Computed values

the gas-phase dissociative ionization e⁻ + SiClBr → SiBr + Cl⁺ + 2 e⁻ | ωB97M-V//ωB97X-D3(BJ) (remark: not checked against measurements) | 0 K thermochemical limit for the reaction 17.47 eV
zinc-blende SiGe, C-H pair (C(Si)–H(i)), an ordered alloy, charge 0, spin 1/2, about C3v symmetry, nucleus: Ge with 4 Si at 2.39 to 2.40 Å, 3.65 Å from the atom with the most spin, mean of 3 alike | DD-PBE0 on HSE06 geometries (remark: the isotropic part lacks core polarization) | isotropic component of the germanium-73 hyperfine tensor -17.1 MHz | ⁷³Ge anisotropic hf coupling A_aniso (A∥ = A_iso + 2A_aniso) -1.48 MHz
non-crystalline SiO2 with 4.1 surface OH groups per square nanometer, reaction O-H* + CoCp2 → O-Co(C5H5)* + CpH (CoCp2 = bis(cyclopentadienyl)cobalt) at a full inhibitor layer of bis(dimethylamino)dimethylsilane (bound by SiMe2(NMe2)2 + H* → SiC4H12N* + C2H7N; 2.1 per nm²), A = 1.45 nm², P = 10 Pa | transition-state theory on r2SCAN+rVV10 (remark: not checked against measurements; one patch of a glass that a learned potential made; the slab has a lower form; with estimated vibrations) | log10(k_des/s⁻¹) of the gaseous product at 250 °C 12.7 | log10 of the reaction probability at 250 °C -23.0
ruthenium monoaluminide (Pm-3m, cubic), freestanding 0.21-nm-thick (110)-oriented thin film, thickness 1 ML, temperature 300 K, current direction [001] | DFT (r2SCAN) (remark: not checked against measurements; magnetic here, unlike the bulk, perhaps spuriously) | conductance per unit width in the ballistic limit 3.35 G₀/nm | area-normalized ballistic conductance 1.23 ×10¹⁵ S/m² | ballistic conductance per unit area normalised by its bulk value 0.971 | σ/σ_bulk (same constant τ) 0.838 | relative contribution of the majority spin channel to the total ballistic conductance 34 %
solid Ru(C5H4Me)(CO)2I, molecular crystal in the P-1 structure, primitive cell of 2 formula units | PBE0-D4//rev-vdW-DF2 (remark: the same calculation in rev-vdW-DF2 missed its lab check on differences between like compounds; melting and decomposition are ignored; this method overstates metal-organics' vapor pressures, on average over tenfold) | log₁₀(P_sat/Pa) at 25 °C -0.8 | log₁₀(P_sat/Pa) at 50 °C 0.5 | log₁₀(P_sat/Pa) at 100 °C 2.5 | log₁₀(P_sat/Pa) at 150 °C 4.1 | temperature for a sublimation pressure of 1 Torr 362 K
cubic SiC (3C, F-43m) with 3.7% of the carbon atoms replaced by tellurium (1.8×10²¹ cm⁻³), neutral dopants on a regular lattice, r2SCAN cell of the dopant-free crystal, SOC off | HSE06 on r2SCAN geometries (remark: this method missed its lab check) | optical effective mass of the undoped host in the rigid-band approximation at the same electron concentration 0.413 m0 | unscreened plasma frequency ħω_p (rigid-band model of the undoped host, same electron density) 3.46 eV
gas-phase reaction WO2Cl2 + HF → WO2FCl + HCl | CCSD(T)//PBE0-D3(BJ) | ΔH(298 K) of reaction 2.6 kJ mol⁻¹
CF2O adsorbed on Mo(110) | detailed balance with unit sticking on r2SCAN+rVV10//rev-vdW-DF2 (remark: the same calculation in rev-vdW-DF2 missed its lab check on binding energies; some starts fell apart, so it may be short-lived) | log10 of the desorption rate constant in s⁻¹ at 200 °C -0.9 | log10 of the desorption rate constant in s⁻¹ at 300 °C 2.2 | log10 of the desorption rate constant in s⁻¹ at 400 °C 4.3
F_i in a-In-Ga-O (In:Ga = 1:5), fluoride site in the -1 state, F bound to 2 Ga (1.98, 2.01 Å), EF at the CB edge, ref. ½F2 | HSE06 (relaxed in HSE06) (remark: a learned potential made the glass; not checked against measurements; one site in one model) | formation energy in charge state -1 -3.30 eV
vapor-phase ligand metathesis of NbF5 with Zn(C2H5)2 giving Nb(C2H5)F4 and Zn(C2H5)F | collision-limit rate theory on ωB97M-V//ωB97X-D3(BJ) (remark: not checked against measurements; no saddle was found, and the real rate may be far lower) | log₁₀ of the upper-bound fraction of reactive collisions at 100 °C (infinite-pressure limit) -4.1 | log₁₀ of the upper-bound fraction of reactive collisions at 200 °C (infinite-pressure limit) -3.1 | log₁₀ of the upper-bound fraction of reactive collisions at 300 °C (infinite-pressure limit) -2.5 | log₁₀ of the upper-bound fraction of reactive collisions at 400 °C (infinite-pressure limit) -2.0
amorphous Al3O3N, reaction Al-N + H2O → Al-OH + H-N of one molecule with one Al-N bond, at one 1.89 Å bond picked as typical, with the attacked Al bonded to 2 O and 2 N, and the leaving N to 4 Al at angles of 95°, 105° and 127° to the bond | r2SCAN+rVV10 (remark: a learned potential made the glass; other bonds change too; the molecule falls apart with no barrier; the attacked bond doesn't fully break) | change in zero-point energy on reaction (from the free molecule and the empty glass) 0.16 eV
Co substituting for Cu at the (211) twin boundary in θ-CuAl2, solute concentration per unit boundary area: 1.36 nm⁻² | RPBE (remark: not checked against measurements; may include another fault beside the boundary) | segregation energy relative to the equivalent site in bulk CuAl2 (negative if bound), most stable site -0.28 eV
Ga-Zn-O in the amorphous phase (Ga:Zn at. ratio 5:1), Ga atom (bonded to 4 O; 3.85 Å from the defect) at an O vacancy holding one H (charge +1; as H on metal; the missing O was bonded to 3 Ga; nearest metals Ga at 1.8 Å, Ga at 2.2 Å, Ga at 2.4 Å, Ga at 3.3 Å and Ga at 3.5 Å) | HSE06 on r2SCAN geometries (remark: such values missed their lab check; a learned potential made the glass) | ⁷¹Ga quadrupolar coupling constant C_Q 23.1 MHz
carbon at the coincidence-lattice interface of copper (111) with the nitrogen-terminated (0001) face of WC-type TaN, interfacial solute density of one atom per 0.66 nm², 4:3 surface cells in coincidence at 30°, TaN side strained by -0.6% and -0.6% | DFT (r2SCAN) (remark: not checked against measurements; an idealized interface, with no sites tried inside the TaN; the fracture surfaces are metastable) | free-surface segregation energy (interstitial, bulk Cu reference, solute on the TaN fracture face, negative = binding) -1.41 eV
RuCl3(OH)⁺ → RuCl2(OH)⁺ + Cl (gas phase) | ωB97M-V//ωB97X-D3(BJ) (remark: not checked against measurements) | dissociation energy at 0 K 2.13 eV
Tl dissolved interstitially in low-k organosilicate glass (SiCOH) with two CH3 groups for every three Si, ensemble mean over amorphous models, lowest-energy site in each | DD-PBE0 on r2SCAN geometries (remark: not checked against measurements; the glass is a bond-switching model; charge or spin leaves the guest in some cells) | double donor level (+/2+) above Ev 1.18 eV
amorphous oxide with a metal composition of In:Ga:Zn = 3:1:2, In atom (neighbours O at 2.07, 2.11, 2.15, 2.19, 2.28 and 2.54 Å; nearest metal Ga at 3.12 Å; 5.23 Å from the defect) at an O vacancy (charge +1; the missing O was bonded to 3 In; nearest metals In at 2.1 Å, In at 2.3 Å, In at 3.0 Å, Zn at 3.4 Å and Zn at 3.4 Å) | DFT (r2SCAN) (remark: not checked against measurements; a learned potential made the glass; it may ionize in a larger cell; this method's Ga and In couplings were 30 to 70% too small in two measured radicals; the isotropic part lacks core polarization; this form is never the stable one in HSE06) | ¹¹⁵In isotropic hyperfine coupling constant 90.6 MHz | ¹¹⁵In hyperfine coupling tensor principal component (smallest in magnitude) 89.2 MHz | ¹¹⁵In HFCC (intermediate-magnitude principal component) 89.8 MHz | largest-magnitude eigenvalue of the In-115 hyperfine matrix 92.8 MHz
CH2C on Ni-terminated δ-Ni2Si(100), axes b < a < c | rev-vdW-DF2 | shortest C–Ni bond length between adsorbate and surface 1.90 angstrom | shortest C–Si bond length between adsorbate and surface 1.92 angstrom | C–C bond length in the adsorbate 1.41 angstrom | length of the C–H bond in the adsorbed state 1.09 angstrom
first transition state along the NH3-mediated Ge–O hydrolysis pathway of an aqueous Ge(OH)3-OGe(OH)3 cluster representing GeO2, 3 further explicit waters, etchant at 1 mol/L, associative path; at this point: Ge-O forms and H transfer | ωB97M-V/SMD//B3LYP-D4 | bond order (Wiberg) of the Ge–O linkage to the departing fragment 0.70 | central Ge atomic charge (IAO) 1.71 e | IAO charge on the leaving O -0.96 e | Wiberg bond index (WBI) for the incipient Ge–O bond 0.41
SiI2 adsorbed on Si-terminated C49-TiSi2(021) (axes a < c < b) | r2SCAN+rVV10//rev-vdW-DF2 (remark: the same calculation in rev-vdW-DF2 missed its lab check on binding energies; an adsorbate has partly split; some starts fell apart, so it may be short-lived) | Gibbs free energy change on adsorption (harmonic) at 200 °C and 10 Pa -1.23 eV | Gibbs free energy change on adsorption (harmonic) at 300 °C and 10 Pa -0.96 eV | Gibbs free energy change on adsorption (harmonic) at 400 °C and 10 Pa -0.70 eV
Cl–Re pair (neutral atoms, isolated), state: lowest found, energy reference: free atoms | scalar-relativistic Hartree-Fock (remark: not checked against measurements) | E_int at R = 0.7 Å 571.3 eV | E_int at R = 0.8 Å 350.3 eV | E_int at R = 0.9 Å 217.3 eV
amorphous InGaZnO4 (cooled at 270 K/ps), Zn atom (bonded to 4 O; 3.69 Å from the defect) at an O vacancy (charge 0; the missing O was bonded to 2 In, 1 Ga and 1 Zn; nearest metals Ga at 1.5 Å, Zn at 2.2 Å, In at 2.3 Å, In at 2.8 Å and Ga at 3.3 Å) | DFT (r2SCAN) (remark: not checked against measurements; a learned potential made the glass; with the core hole its sign may differ) | initial-state Zn 1s core-level binding energy shift relative to the Zn average in the defect-free film 0.10 eV | initial-state Zn 1s core-level shift (CLS) from the same atom's binding energy in the pristine structure -0.20 eV
H atom loss from gaseous CH2(SiH3)2 to form SiH3CHSiH3, parent molecule: 1,3-disilapropane | CCSD(T)//ωB97X-D3(BJ) (remark: not checked against measurements) | dissociation energy at 0 K 4.20 eV
ZrAl3-type Pd3In, DFT-r2SCAN optimised crystal structure | DFT-PBEsol | Sharvin conductance per unit area through the (001) plane 0.197 ×10¹⁵ S/m² | Sharvin conductance per unit area through the (100) plane 0.236 ×10¹⁵ S/m² | Sharvin conductance per unit area through the (110) plane 0.230 ×10¹⁵ S/m² | Sharvin conductance per unit area through the (101) plane 0.233 ×10¹⁵ S/m² | Sharvin conductance per unit area through the (111) plane 0.231 ×10¹⁵ S/m²